- As₄P₃Br₃, neutral As monovacancy (next to 4 P) in a sheet, 30-atom supercell: DFT-PBE height between the outermost atoms 3.983 Å, mean outward shift of the defect site's first shell of neighbours -0.425 Å, largest shift of a host atom 1.003 Å
- GeSSe, neutral S antisite on the Se site in a sheet, 36-atom supercell: DFT-PBE height between the outermost atoms 2.935 Å, mean outward shift of the defect site's first shell of neighbours -0.018 Å, largest shift of a host atom 0.037 Å
- SnSSe, neutral Se antisite on the Sn site in a sheet, with +2.4% equibiaxial in-plane strain applied to a 36-atom cell: DFT-PBEsol height between the outermost atoms 3.025 Å, mean outward shift of the defect site's first shell of neighbours -0.011 Å, largest shift of a host atom 0.122 Å
- MoSe₂, neutral Se antisite on the Mo site in a sheet, 36-atom supercell: DFT-PBEsol height between the outermost atoms 3.450 Å, mean outward shift of the defect site's first shell of neighbours 0.124 Å, largest shift of a host atom 0.204 Å